Computed values

We ran r2SCAN+rVV10//rev-vdW-DF2 on CH₃CHOH on acac-precovered Rh(111) (1.9 acac/nm²) (1.57 nm² cell, acac: acetylacetonate) (remark: the same calculation in rev-vdW-DF2 missed its lab check on clean surfaces; the slab's lower magnetic state isn't used; the clean surface's cell may differ in width) and found that its change in adsorption energy from the clean surface (positive if weaker) is 0.15 eV.
When adsorbed CH₃OH on Ir(211) (cyclopentadienyl precoverage 1.6 nm⁻²) (A = 1.82 nm²) is calculated with rev-vdW-DF2 (remark: this method missed its lab check on clean surfaces; the clean surface's cell may differ in width), the change in adsorption energy from the clean surface (positive if weaker) is 0.12 eV.
We ran rev-vdW-DF2 on H₂O on the (0001) surface of ruthenium precovered with 5.9 C₂H₅ species per nm² (A = 1.02 nm²) (remark: this method missed its lab check on clean surfaces; it binds differently on the clean surface) and found that its change in adsorption energy from the clean surface (positive if weaker) is 0.41 eV.